Calculated properties

hydroxylated bixbyite In₂O₃(111) surface with 3.4 bridging OH groups per nm², surface In atom (bonded to 5 O, and to O of the adsorbate; 1.3 Å below the adsorbate-free surface's top heavy atom; one of 3 alike) beside the adsorbed product of the step OH* + H2O2 → OOH* + H2O, adsorbate coverage of 0.56 per nm²; HSE06 ΔSCF on r2SCAN+rVV10 geometries (remark: the product may have lower forms); XPS chemical shift of In 3d5/2 from the substrate component 0.47 eV